First-principles data

We ran DFT (LDA) on Al1 Hf1 Rh1 Ru1 [F4̄3m] and found that its formation energy is -0.94 eV per atom.
We ran DFT (r2SCAN) on In3 Pd1 Pt2 Zn3 Zr3 [Imm2] and found that its average nearest-neighbor distance around Pd (CN = 8) is 2.859 angstrom.